With DFT (r2SCAN), we obtain for Mo-N glass (30 at.% N, balance Mo) (remark: a learned potential made the glass; some cells are partly ordered) a Kubo–Greenwood ρdc at room temperature of 174 μΩ·cm.

With DFT (r2SCAN), we obtain for amorphous Ca55Al45 (remark: a learned potential made the glass) a Kubo–Greenwood ρdc at room temperature of 252 μΩ·cm.

Calculations on Zr₀.₅₄Ni₀.₂₁Cu₀.₁₇Si₀.₀₈ glass with DFT (r2SCAN) (remark: a learned potential made the glass) yield a Kubo–Greenwood ρdc at room temperature of 185 μΩ·cm.

With DFT (r2SCAN), we obtain for Ti₀.₄₅B₀.₃₂Ta₀.₂₃ glass (remark: a learned potential made the glass) a Kubo–Greenwood ρdc at room temperature of 194 μΩ·cm.

Calculations on W₀.₆₂N₀.₃₈ glass with DFT (r2SCAN) (remark: a learned potential made the glass) yield a Kubo–Greenwood ρdc at room temperature of 239 μΩ·cm.

With DFT (r2SCAN), we obtain for amorphous Ni60N22Si9W9 (remark: a learned potential made the glass) a Kubo–Greenwood ρdc at room temperature of 189 μΩ·cm.

Calculations on amorphous W51Y20Al17Ta12 with DFT (r2SCAN) (remark: a learned potential made the glass; some cells are partly ordered) yield a Kubo–Greenwood ρdc at room temperature of 190 μΩ·cm.

Calculations on Ta₀.₄₆Ti₀.₄₄Ni₀.₁ glass with DFT (r2SCAN) (remark: a learned potential made the glass; some cells are partly ordered) yield a Kubo–Greenwood ρdc at room temperature of 155 μΩ·cm.

With DFT (r2SCAN), we obtain for Mo-Si glass (40 at.% Si, balance Mo) (remark: a learned potential made the glass) a Kubo–Greenwood ρdc at room temperature of 170 μΩ·cm.

With DFT (r2SCAN), we obtain for Mo-Ge glass (30 at.% Ge, balance Mo) (remark: a learned potential made the glass; some cells are partly ordered) a Kubo–Greenwood ρdc at room temperature of 154 μΩ·cm.

Calculations on Ni₀.₆₇W₀.₁₇Zr₀.₁₆ glass with DFT (r2SCAN) (remark: a learned potential made the glass; some cells are partly ordered) yield a Kubo–Greenwood ρdc at room temperature of 155 μΩ·cm.

Calculations on Mo₀.₅₉Ta₀.₂₉Ni₀.₁₂ glass with DFT (r2SCAN) (remark: a learned potential made the glass; some cells are partly ordered) yield a Kubo–Greenwood ρdc at room temperature of 119 μΩ·cm.

Calculations on amorphous Cu50Nb12.5Ni12.5Ti12.5Zr12.5 with DFT (r2SCAN) (remark: a learned potential made the glass) yield a Kubo–Greenwood ρdc at room temperature of 168 μΩ·cm.

Calculations on glassy Zr72Ni22Mo6 (at.%) with DFT (r2SCAN) (remark: a learned potential made the glass) yield a Kubo–Greenwood ρdc at room temperature of 153 μΩ·cm.

Calculations on Mg₀.₄B₀.₂₁Ti₀.₂₁Zr₀.₁₈ glass with DFT (r2SCAN) (remark: a learned potential made the glass; the alloy has partly unmixed) yield a Kubo–Greenwood ρdc at room temperature of 193 μΩ·cm.

With DFT (r2SCAN), we obtain for amorphous Ni50B40Ta10 (remark: a learned potential made the glass) a Kubo–Greenwood ρdc at room temperature of 178 μΩ·cm.

With DFT (r2SCAN), we obtain for Ca-Ti-La glass (20 at.% Ti and 10 at.% La, balance Ca) (remark: a learned potential made the glass; the alloy has partly unmixed; some cells are partly ordered) a Kubo–Greenwood ρdc at room temperature of 135 μΩ·cm.

With DFT (r2SCAN), we obtain for Mo₀.₅₄B₀.₃Ti₀.₁W₀.₀₆ glass (remark: a learned potential made the glass) a Kubo–Greenwood ρdc at room temperature of 149 μΩ·cm.

Calculations on amorphous Cu58Zr42 with DFT (r2SCAN) (remark: a learned potential made the glass) yield a Kubo–Greenwood ρdc at room temperature of 179 μΩ·cm.

Calculations on Ni₀.₅B₀.₂₅W₀.₁₇Ta₀.₀₈ glass with DFT (r2SCAN) (remark: a learned potential made the glass) yield a Kubo–Greenwood ρdc at room temperature of 169 μΩ·cm.

Calculations on W₀.₅₈Al₀.₂₁Zr₀.₂₁ glass with DFT (r2SCAN) (remark: a learned potential made the glass) yield a Kubo–Greenwood ρdc at room temperature of 172 μΩ·cm.

Calculations on W₀.₄₈Zr₀.₃₈Al₀.₁₄ glass with DFT (r2SCAN) (remark: a learned potential made the glass) yield a Kubo–Greenwood ρdc at room temperature of 161 μΩ·cm.

With DFT (r2SCAN), we obtain for amorphous Ni63B37 (remark: a learned potential made the glass) a Kubo–Greenwood ρdc at room temperature of 150 μΩ·cm.